Calculated properties

Q: What does RPBE give for Mn substituting for Al at the Σ5 (310)[001] symmetric tilt grain boundary in RuAl with the CsCl structure (A = 0.84 nm² per solute) (remark: not checked against measurements; the host has moments that may be an artifact)?
A: The free-surface minus interface segregation energy per solute atom (Rice-Wang, negative = embrittling), with the solute at its as-cleaved surface site is 0.25 eV.